Computed values

Within SG4, CaYSe2 (P4/mmm, No. 123) is found to have a density of states within about 0.2 eV of the Fermi level of 0.291 states/eV per atom and a mean Fermi velocity of 8.031 10⁵ m/s.